Computed values

Compound & Symmetry & Case & Theory & Remark & Result \\
\hline
InGaZnO4 in the R3m structure with 25% Sb occupancy of the Zn positions (dopant density 3.1×10²¹ cm⁻³) & - & structure with Ga and Zn occupying different layers, periodically repeated neutral dopant, undoped r2SCAN lattice parameters, site symmetry 1, scalar-relativistic & LAK on r2SCAN geometries & not checked against measurements; the host is distorted throughout the cell; another form is close in energy, and other methods may prefer it & electron Fermi energy (E_F − E_c) with the donors replaced by host atoms and their electrons compensated by jellium 1.961 eV \\
reaction Ir(cyclo[CH2CH2CHCHCH2CHCHCH])(Cp)* → Ir(Cp)* + cyclo[CH2CH2CHCHCH2CHCHCH]* on Ir(100) & - & - & RPBE//rev-vdW-DF2 & an adsorbate's ring lies on the surface, and has nearly left its metal; a much lower path may exist; an earlier saddle may be higher & barrier height from the adsorbed reactant to the transition state 1.30 eV \\
(110) MgF2 & - & ligand transfer F* + HBr → Br* + HF, which hands Br to a top Mg atom (originally bonded to 5 F), surface area of 1.58 nm² per cell & ωB97M-V//r2SCAN+rVV10 & not checked against measurements; the ligand ends on another atom & ΔE_rxn (separated reactants → separated products) 0.35 eV \\
pristine Si0.5Ge0.5(100) with buckled dimers in a p(2×2) arrangement & - & C atom (in C8H13Pt; bonded to H and 2 C, and to Si of the surface) of reacted Pt(MeCp)Me3 (split into C8H13Pt (on Ge and Si) and CH3 (on Si)), surface concentration Γ = 0.82 nm⁻² & PBEsol ΔSCF on r2SCAN+rVV10 geometries & its lab check passed, but had no case like this; one random arrangement of the alloy; other products may be lower & E_B(C 1s) (adsorbate-free surface E_vac = 0, calibrated to one experimental line) 289.42 eV \\
rhombohedral LaAlO3 & R-3c & interstitial Pd & r2SCAN with HSE06 band edges & a lower state may be missing; such peaks were too low in GaN & peak photon energy emitted if hole capture by the +1 charge state is radiative 1.72 eV \\
amorphous In-Ga-Zn oxide (In:Ga:Zn = 5:1:6) & - & Ga atom (bonded to 4 O; 3.29 Å from the defect) at an O vacancy holding one H (charge +1; as H on metal; the missing O was bonded to 2 In and 2 Zn; nearest metals Zn at 2.0 Å, In at 2.1 Å, In at 2.1 Å, Ga at 3.7 Å and Ga at 3.7 Å) & HSE06 on r2SCAN geometries & such values missed their lab check; a learned potential made the glass; includes a lasting rearrangement of the glass & ⁷¹Ga QCC (C_Q) -13.1 MHz \\
*AlH3 + *NiCl2 → *AlH3Cl + *NiCl on Al-terminated NiAl(100) & - & - & RPBE//rev-vdW-DF2 & this method puts whole depositions too far uphill & reaction energy at infinite separation of the adsorbed species -0.25 eV \\
gas-phase reaction [GaH2(NMe2)]2 → 2 GaH2(NMe2) & - & - & a collision-limit estimate on ωB97M-V//PBE0-D3(BJ) & not checked against measurements & log10 of an upper bound on the high-pressure rate constant in s⁻¹ at 200 °C -1.0; log10 of an upper bound on the high-pressure rate constant in s⁻¹ at 300 °C 2.6 \\
β-Si3N4(0001) covered with NH2 (6.0 nm⁻²) and NH (6.0 nm⁻²) & - & band of the Si-C stretch of CH3 bonded to Si (mixed with the skeletal bend at Si bonded to C and three N; symmetric Si-N stretch of NH bonded to two Si; the higher in wavenumber of 2 such; one mode per cell) at the reacting site after the step N-H* + SiMe2(NMe2)2 → N-SiMe(NMe2)2* + CH4, in-plane cell area of 1.5 nm² & DFT-PBEsol & not checked against measurements; the product may have lower forms & out-of-plane IR intensity per cell 0.6 km/mol \\
m-ZrO2 (-111) slab in vacuum (P21/c, 6 cation layers) & - & clean, 1 Hf-for-Zr substitution per surface cell of 44 Å², dopants in the second cation layer & r2SCAN+rVV10 & not checked against measurements & solution energy (taking up monoclinic HfO2 and giving off monoclinic ZrO2) 0.002 eV per Hf; vacuum-level offset of the doped film minus that of the undoped film (dopant-side face relative to the opposite face) 0.02 eV \\
adsorbate-free Ni(111) & - & surface Ni atom (bonded to 9 Ni, and to C of the adsorbate; 0.1 Å above the adsorbate-free surface's top heavy atom; one of 6 alike) beside reacted Mo(CO)6 (split into C5MoO5 (on Ni) and CO (on Ni)), surface concentration Γ = 1.20 nm⁻² & r2SCAN+rVV10 & other products may be lower & shortest Ni–Ni bond length 2.44 Å; d_max(Ni–Ni) 2.54 Å; surface–adsorbate Ni–C bond length 1.92 Å \\
amorphous ZnSnO3 & - & one H2O molecule, at one cell's lowest site, centred 1.4 Å from the nearest atom of the undisturbed glass, closest contact H to O 1.35 Å, at rest & r2SCAN+rVV10 & a learned potential made the glass; bonds of the glass change; for the intact gas, which may also react with the glass; the energy may include a settling of the glass & 7th highest harmonic frequency of the guest (host atoms fixed) 570 cm-1; 8th highest harmonic frequency of the guest (host atoms fixed) 430 cm-1; 9th highest harmonic frequency of the guest (host atoms fixed) 200 cm-1 \\